Calculated properties

| formula | system | theory | remark | H–O separation at the saddle point for the bond that forms [Å] | Co–H separation at the saddle point for the bond that forms [Å] | H-H distance at the transition state, for a bond that the reaction breaks [Å] | lower bound on the saddle-point imaginary frequency [cm-1] |
|---|---|---|---|---|---|---|---|
| amorphous HfO2 with 6.7 OH per nm², carrying the product of O-H* + CoCp2 → O-Co(C5H5)* + CpH | reaction Co(C5H5)* + H2 → CoH(C5H5)* + H* (with that H on an atom that held the fragment), 1.19 nm² cell | r2SCAN+rVV10 | one patch of a glass that a learned potential made; the precursor's own reaction is doubtful; the reference surface relaxed to a lower form | 1.46 | 1.57 | 0.92 | 333 |